Q: What does rVV10 give for Pb substituting for Ga (site 5 of 7) in Ga7AlTe4Se4 in P3m1 (1 in 21) (remark: doubtful)?
A: The net spin moment of the cell is 0.261 μB and the largest spin moment on one atom is 0.037 μB.